Simulation summary

Compound & System & Functional & Remark & Infrared band strength per cell for out-of-plane polarisation [km/mol] \\
\hline
α-cristobalite SiO2(101) with 4.9 single silanols per nm² & band of the O-H stretch of hydrogen-bonded OH bonded to Si (one mode per cell) at the reacting site after the step O-H* + MoOCl4 → O-MoOCl3* + HCl, 1.6 nm² cell & PBEsol & not checked against measurements; the product may have lower forms & 190 \\